the reaction CCCHCHCHO* → CHCHCHCC* + O* on Cu(111)
functional: rev-vdW-DF2
remark: not checked against measurements
reaction energy with each species adsorbed separately: 0.59 eV

c-BN, native B interstitial, charge +2, spin 1/2, about C3v symmetry, nucleus: B with 3 N at 1.48 Å and 3 B at 1.72 Å, part of the defect and with the most spin
functional: r²SCAN on HSE06 geometries
remark: this charge is never the stable one; in a test radical the isotropic part was over 25% off the all-electron value
¹¹B isotropic HFCC: 95.3 MHz
axial part b of the boron-11 hyperfine tensor (where A∥ = a + 2b): 53.8 MHz

bare NiAl(110), Cl atom (bonded to Al and Ni of the surface) of reacted PCl3 (split into P (on Al and Ni) and 3 × Cl (on Al and Ni)), coverage 1.08 per nm²
functional: r²SCAN ΔSCF on r²SCAN+rVV10 geometries
remark: its lab check passed, but had no case like this; other products may be lower
Cl 2p3/2 core-level binding energy (CLBE, Fermi-level reference, aligned to one measured peak): 198.46 eV

GaN (wurtzite), Sc content 25% of all cation sites, Sc in alternate (0001) layers only, stress-free, Ga36Sc12N48 cell
functional: PBEsol
remark: not checked against measurements
longitudinal bulk acoustic wave velocity along the c axis, open circuit: 7.35 km s⁻¹

a free-standing (100) film of 5 cation layers cut from monoclinic (P21/c) Hf0.5Zr0.5O2, Hf and Zr in alternate planes, bare
functional: r²SCAN+rVV10
remark: not checked against measurements
surface stress f along the 5.21 Å cell axis (f > 0 for tension): 1.85 N/m
surface stress f⊥ (perpendicular to the 5.21 Å cell edge, positive for tension): 1.57 N/m
unsigned shear surface stress along the cell's 5.21 Å side: 2.62 N/m

interstitial F in amorphous InGaZnO4 of low density (5.53 g/cm³), at a site where it rests at charge -1 as a fluoride ion, with F bonded to Zn at 1.98 Å, In at 2.09 Å, Fermi level at the conduction band minimum, against ½F2
functional: r2SCAN
remark: a learned potential made the glass; not checked against measurements; one site in one model
formation energy in charge state -1: -3.63 eV

gallium-doped Hf0.5Zr0.5O2 in the polar Pca2_1 phase, Ga on 6.25% of cation sites with compensating V_O on 1.56% of O sites, (111) film at 0% biaxial strain, one quasi-random Hf15Zr15Ga2O63 cell, lowest unconstrained path found for polarization reversal in 32 formula units
functional: LDA
remark: not checked against measurements
polarization switching barrier: 30.6 meV per formula unit

3C-SiC (F-43m) at a substitutional Ge doping level of 4.5×10²⁰/cm³ (0.926% of C sites), periodic array of neutral dopants, at the undoped r2SCAN lattice, no spin-orbit coupling
functional: r2SCAN
remark: not checked against measurements; the valence band edge is ill-defined
theoretical mean energy of the in-gap dopant band (VBM = 0): 0.21 eV
theoretical bottom of the impurity band in the band gap, measured from the valence band maximum: 0.14 eV
theoretical maximum energy of the in-gap impurity band (IB), referenced to Ev: 0.30 eV
occupancy of the in-gap impurity band: 100 %
degree of localisation on Ge of the impurity band in the gap: 22 %
projection of the in-gap impurity band onto the atoms adjacent to Ge: 16 %